DFT results

Zn2VSe4 (space group I-4, No. 82), biaxial ε∥ = -1.2%, (001) plane by PET-OMat-S (machine-learned potential) -> strain energy 1.060 meV/atom, average of the two in-plane principal stresses (tension taken as positive) -0.579 GPa
Ti6Nb3FeRu2 (space group Cmmm, No. 65), -1.5% uniaxial deformation along [100] by MACE-MPA-0 (machine-learned potential) -> strain energy 1.024 meV/atom, uniaxial stress σ (positive in tension) -1.376 GPa
27H-SiC, +1% uniaxial deformation along [11-20], cell otherwise fixed by EDIP (force field) -> strain energy 1.390 meV/atom, uniaxial stress σ (positive in tension) 4.269 GPa
Ti2PtNiSi2 (space group R3m, No. 160), +2.4% uniaxial deformation along [11-20], cell otherwise fixed by PET-OMat-S+D3(BJ) (machine-learned potential) -> strain energy 7.448 meV/atom, uniaxial stress σ (positive in tension) 6.496 GPa
cubic Laves phase UAl2, +3% uniaxial deformation along [001] by CHGNet 0.3.0 (machine-learned potential) -> strain energy 1.523 meV/atom, uniaxial stress σ (positive in tension) 0.988 GPa
AuBiTe (space group C2/c, No. 15), biaxial ε∥ = +0.8%, (001) plane by r²SCAN+D3(BJ)-ATM -> strain energy 0.971 meV/atom, average of the two in-plane principal stresses (tension taken as positive) 0.662 GPa
Mg3S2Te (space group P-3m1), -3% uniaxial strain along [11-20] by r2SCAN meta-GGA -> strain energy 7.032 meV/atom, uniaxial stress σ (positive in tension) -3.770 GPa
UNi4Al (space group F-43m, No. 216), biaxial ε∥ = +2%, (001) plane by r2SCAN meta-GGA -> strain energy 6.826 meV/atom, average of the two in-plane principal stresses (tension taken as positive) 3.990 GPa
Y2RePt3Si4 (space group P-4m2), +4.5% biaxial strain in the (001) plane by PET-MAD-S 1.6 (machine-learned potential) -> strain energy 35.27 meV/atom, average of the two in-plane principal stresses (tension taken as positive) 7.789 GPa
H2V2O5 (space group C2/m, No. 12), biaxial ε∥ = +1.2%, (001) plane by PET-OMat-S (machine-learned potential) -> strain energy 2.328 meV/atom, average of the two in-plane principal stresses (tension taken as positive) 3.116 GPa
PtZn2Ge (space group P6_3/mmc, No. 194), +3% biaxial strain in (0001), no Poisson relaxation by PET-OMat-S (machine-learned potential) -> strain energy 23.64 meV/atom, average of the two in-plane principal stresses (tension taken as positive) 6.965 GPa
Bi2SbTe3 (space group P-3m1, No. 164), -3% uniaxial deformation along [0001] by r²SCAN+D3(BJ) -> strain energy 2.711 meV/atom, uniaxial stress σ (positive in tension) -0.863 GPa
Fe3AlInSi3 (space group P-1, No. 2), biaxial ε∥ = +2%, (001) plane by HSE06 hybrid DFT (remark: doubtful: two programs disagree under PBEsol) -> strain energy 10.86 meV/atom
2H-CuAlO2, under +6.75% shear between [1-100] and [0001] by r2SCAN meta-GGA -> strain energy 5.796 meV/atom, τ 2.761 GPa
Pb3Sn3Se4Te2 (space group C2/m, No. 12), under +4.5% shear between [010] and [001] by r2SCAN meta-GGA -> strain energy 3.332 meV/atom, τ 0.786 GPa
Sr4In3AuN4 (space group I4mm), -0.75% biaxial strain in the (001) plane by MACE-MPA-0 (machine-learned potential) -> strain energy 0.767 meV/atom, average of the two in-plane principal stresses (tension taken as positive) -0.805 GPa
TaNO (space group C2/m), +0.8% biaxial strain in the (100) plane by DFT (PBEsol) -> strain energy 1.795 meV/atom, average of the two in-plane principal stresses (tension taken as positive) 2.830 GPa
Au6InSb (space group Pmm2, No. 25), -1.5% uniaxial deformation along [100] by PET-MAD-S 1.6 (machine-learned potential) (remark: doubtful: it relaxed to a cell whose proportions differ from the given one's by over 8%) -> strain energy 0.457 meV/atom, uniaxial stress σ (positive in tension) -0.493 GPa
AgHg2GaTe4 (space group I-42m, No. 121), biaxial ε∥ = -1.5%, (001) plane by PBEsol+D3(BJ) -> strain energy 2.433 meV/atom, average of the two in-plane principal stresses (tension taken as positive) -0.724 GPa
CoNiP (space group P4/nmm, No. 129), biaxial ε∥ = -1.5%, (100) plane by OFR2 -> strain energy 6.100 meV/atom, average of the two in-plane principal stresses (tension taken as positive) -6.114 GPa
SnS2 (space group R-3m, No. 166), biaxial ε∥ = +1%, (10-10) plane by rev-vdW-DF2 -> strain energy 0.950 meV/atom, average of the two in-plane principal stresses (tension taken as positive) 0.746 GPa
In3GaAs2Sb2 (space group Fmm2, No. 42), biaxial ε∥ = -1.5%, (001) plane by DFT-LDA -> strain energy 3.274 meV/atom, average of the two in-plane principal stresses (tension taken as positive) -1.227 GPa
rock-salt CaO (space group Fm-3m), -3.6% biaxial strain in the (110) plane, other dimensions held by rigid-ion Morse (force field) -> strain energy 35.02 meV/atom, average of the two in-plane principal stresses (tension taken as positive) -12.64 GPa
In2Ga3P4Sb (space group R3m, No. 160), -3% uniaxial deformation along [11-20] by DFT (PBEsol) -> strain energy 6.247 meV/atom, uniaxial stress σ (positive in tension) -2.955 GPa